Simulation summary

HfPbSe4Tl2 [C2/c, No. 15] was studied in HSE06, where its calculated band-gap energy equals 1.03 eV.
Experimentally, ThOSe (P4/nmm) has a density of 9.49 g/cm³ (PbFCl type, X-ray density, X-ray diffraction). Within r2SCAN+D4, ThOSe (thorium oxide selenide) [P4/nmm, No. 129] is found to have a density ρ of 9.50 g/cm3 and a ΔE vs. competing phases of -103 meV atom⁻¹.
orthorhombic sodium metatantalate [Pnma, No. 62] was studied in r²SCAN, where its net magnetic moment μ equals 0.00 μB per atom.
Within r2SCANh, FeRe2O8 (ferrous perrhenate) [C2/m, No. 12] is found to have a ΔHf of -1.71 eV/atom.
Lu2MgTe4 [Fd-3m] was studied in the study of doping limits (r2SCAN, against HSE06's band edges), where its n-type Fermi-level limit below EC equals -0.74 eV, its p-type doping limit above the VBM equals -0.21 eV and its min(n-type doping limit below CBM, p-type doping limit above VBM) equals -0.74 eV.
a (001)-oriented perovskite sodium metaantimonate surface was studied in r²SCAN, where its IP equals 7.02 eV.
AgZnZr [P4/nmm, No. 129] was studied in r²SCAN, where its V/N equals 17.9 Å³/atom.
B6Nb2Tm [P6/mmm, No. 191] was studied in r²SCAN, where its bulk modulus K equals 252 GPa.